Calculated properties

At the r2SCAN+rVV10 level, In2GeTe [I-42d] shows a bulk modulus of 45 GPa.
At the r2SCAN, without spin-orbit coupling, over all directions level, Zr2GeO6 [Pbcn] shows an electron effective mass of 1.61 m_e.
At the HSE level, Sn(C2H6)(HF)2F2·2H2O [P1] shows a calculated least direct gap of 6.09 eV.
At the isotropic Eliashberg theory in r2SCAN level, rhombohedral C₄W₉ [R32] shows a superconducting temperature by isotropic Eliashberg theory of 3.3 K.